Computed values

Within r2SCAN meta-GGA, the point defect N_O in rhombohedral AcOH in R-3m, No. 166 (1/8 substitution) is found to have a unit cell dimension a of 4.205 Å, a length of lattice vector c of 20.89 Å and a relative change in volume per atom of 0.297 %.

Within r2SCAN meta-GGA, the point defect Zr_Sc in hexagonal ScSH in P-6m2, No. 187 (1/8 substitution) is found to have a unit cell dimension a of 3.509 Å, a length of lattice vector c of 3.522 Å, an average distance from the impurity site to the 3 nearest atoms of 1.996 Å and a relative change in volume per atom of 0.492 %.